compound  space group  method  theoretical lowest direct band-gap energy E_dir [eV]
WSeBr2I2  P1, #1  M05-2X  3.962